DFT results

r2SCAN+rVV10 predicts that the reaction Zn-O + HBr → Zn-Br + H-O of one molecule with one Zn-O bond in non-crystalline InGaZnO4 (at one 1.97 Å bond picked for a low product, with the attacked Zn bonded to 4 O, and the leaving O to 2 Zn and 2 In at angles of 84°, 113° and 166° to the bond) (remark: a learned potential made the glass; the molecule falls apart with no barrier; the attacked bond doesn't fully break) has a calculated cell bandgap at the Γ point after the reaction of 1.37 eV.
PBE0-D3(BJ) on r2SCAN+rVV10 geometries gives the reaction Ge-O + HBr → Ge-Br + H-O of one molecule with one Ge-O bond in non-crystalline GeO2 (one bond selected for low ETS, r = 1.75 Å, CN(attacked Ge) = 4 O, CN(leaving O) = 2 Ge, θ(Ge–O–Ge) = 127°) (remark: a learned potential made the glass; the highest of 2 saddles) a calculated gamma-point energy gap of the simulation cell at the TS geometry of 3.88 eV.
PBE0-D3(BJ) on r2SCAN+rVV10 geometries gives the reaction Si-O + HF → Si-F + H-O of one molecule with one Si-O bond in non-crystalline Y2Si2O7 (at one 1.58 Å bond between the attacked Si (bonded to 4 O) and the leaving O (bonded to 1 Si and 2 Y, at 99° and 158° to the bond), selected for its low transition state) (remark: a learned potential made the glass; the molecule splits at another bond first; the attacked bond doesn't fully break) a calculated cell bandgap at the Γ point after the reaction of 6.74 eV.
PBE0-D3(BJ) on r2SCAN+rVV10 geometries gives the reaction Al-O + HF → Al-F + H-O of one molecule with one Al-O bond in non-crystalline MgAl2O4 (at one 1.76 Å bond between the attacked Al (bonded to 4 O) and the leaving O (bonded to 2 Al and 1 Mg, at 109° and 151° to the bond), selected for its low transition state) (remark: a learned potential made the glass) a calculated Eg (Γ point, unreacted cell without the molecule) of 6.06 eV and a calculated Γ-point band gap of the supercell in the pre-reaction complex of 6.17 eV.
PBE0-D3(BJ) on r2SCAN+rVV10 geometries predicts that the reaction Sn-O + HCl → Sn-Cl + H-O of one molecule with one Sn-O bond in non-crystalline SnO2 (single typical site: bond length 2.22 Å, Sn under attack with 7 O neighbors, departing O with 3 Sn neighbors and angles to the bond of 113° and 139°) (remark: a learned potential made the glass) has a calculated Eg (Γ point, unreacted cell without the molecule) of 2.87 eV.
PBE0-D3(BJ) on r2SCAN+rVV10 geometries predicts that the reaction Se-Se + HBr → Se-Br + H-Se of one molecule with one Se-Se bond in amorphous GeSe2 (at one 2.34 Å bond picked as typical, with the attacked Se bonded to 1 Se and 1 Ge, and the leaving Se to 1 Se and 1 Ge at an angle of 102° to the bond) (remark: a learned potential made the glass; the attacked bond doesn't fully break) has a calculated cell bandgap at the Γ point after the reaction of 1.93 eV.
PBE0-D3(BJ) on r2SCAN+rVV10 geometries predicts that the reaction Y-O + NH3 → Y-NH2 + H-O of one molecule with one Y-O bond in amorphous Y2O3 (at one 2.19 Å bond picked for a low transition state, with the attacked Y bonded to 6 O, and the leaving O to 3 Y at angles of 113° and 124° to the bond) (remark: a learned potential made the glass; the attacked bond doesn't fully break) has a calculated gamma-point energy gap of the simulation cell at the TS geometry of 5.88 eV and a calculated cell bandgap at the Γ point after the reaction of 5.84 eV.
r2SCAN+rVV10 gives the reaction La-O + CH3OH → La-OCH3 + H-O of one molecule with one La-O bond in non-crystalline LaAlO3 (for one 2.33 Å bond chosen as representative, with 7 O around the La under attack and 1 Al plus 2 La around the leaving O, at 98° and 131° to the bond) (remark: a learned potential made the glass; the attacked bond doesn't fully break) a calculated cell bandgap at the Γ point after the reaction of 3.94 eV.